Simulation summary

crystal; space group; case; method; remark; γ_surf [J m-2]
chalcopyrite silver aluminium diselenide (110) surface; -; t_film = 4.3 Å; PBEsol; doubtful: it includes the strain energy of another functional's geometry; 0.35
sodium bismuth disulfide (NaBiS2); R-3m, rhombohedral; (11-20) surface, t_film = 6.0 Å; WC; doubtful: it includes the strain energy of another functional's geometry; 0.68
zinc-blende aluminium antimonide (110) surface; -; t_film = 8.8 Å; PET-MAD-S 1.6 (machine-learned potential); -; 0.66
alpha-Sr2VO4 (001) surface; I4/mmm, tetragonal; t_film = 12.6 Å; PBE; doubtful: it includes the strain energy of another functional's geometry; 0.58
ordered Mg0.5Zn0.5O (11-20) surface; R3m, rhombohedral; t_film = 4.9 Å; PET-OMat-S (machine-learned potential); -; 1.14
hcp elemental ruthenium (10-10) surface; -; t_film = 7.0 Å; PBEsol; doubtful: it includes the strain energy of another functional's geometry; 3.36
AlGaAs2; P3m1; (11-20) surface, 8.0 Å film; PET-MAD-S 1.6 (machine-learned potential); -; 0.69
Ba2PCl (11-20) surface; R-3m, rhombohedral; t_film = 4.6 Å; MACE-MPA-0 (machine-learned potential); -; 0.47